{"compound": "tetragonal Pb7CaSe8", "space_group": "P4/mmm", "system": "two solute atoms far from each other", "method": "DFT-HSE06", "computed maximum gap around the Fermi energy [eV]": 0.833, "computed E_LUMO − E_HOMO [eV]": 0.833}
{"compound": "rhombohedral CuRb5Sb2", "space_group": "R-3m", "system": "substitutional europium impurity at the rubidium site (next to 8 Rb and 6 Sb), sublattice concentration 1/20", "method": "LC-ωPBE", "remark": "doubtful", "computed maximum gap around the Fermi energy [eV]": 4.335, "computed E_LUMO − E_HOMO [eV]": 4.335}
{"compound": "K2NiF4-type SnBa2O4", "system": "substitutional gold impurity at the tin site, sublattice concentration 1/5", "method": "r2SCAN+D3(BJ)-ATM", "computed maximum gap around the Fermi energy [eV]": 1.492, "computed E_LUMO − E_HOMO [eV]": 0.524}
{"compound": "monoclinic Al2Ca3P4", "space_group": "C2/c", "system": "substitutional germanium impurity at the phosphorus site (6-fold site), sublattice concentration 1/16", "method": "DFT-PBEsol", "computed maximum gap around the Fermi energy [eV]": 0.684, "computed E_LUMO − E_HOMO [eV]": 0.000}
{"compound": "triclinic Pb7S5Se2", "space_group": "P-1", "method": "DFT (LDA)", "computed maximum gap around the Fermi energy [eV]": 0.353, "computed E_LUMO − E_HOMO [eV]": 0.353}
{"compound": "monoclinic Cd3Mg2SSe4", "space_group": "Cm", "system": "neutral native sulfur interstitial, 30-atom simulation cell", "method": "GW (G₀W₀@r2SCAN)", "computed maximum gap around the Fermi energy [eV]": 2.317, "computed E_LUMO − E_HOMO [eV]": 2.317}
{"compound": "hexagonal CuY3GeS7", "space_group": "P6_3", "system": "substitutional chlorine impurity at the sulfur site (site 2 of 3), sublattice concentration 1/28", "method": "DD-RSH-CAM", "remark": "doubtful", "computed maximum gap around the Fermi energy [eV]": 1.333, "measured": "undoped CuY3GeS7 (hexagonal, P63): band gap 2.12 eV (approximate value)"}
{"compound": "tetragonal TiCu2Ag2S4", "space_group": "I-42m", "system": "substitutional selenium impurity at the sulfur site, sublattice concentration 1/16", "method": "DFT-PBEsol", "computed maximum gap around the Fermi energy [eV]": 1.458, "computed E_LUMO − E_HOMO [eV]": 1.458}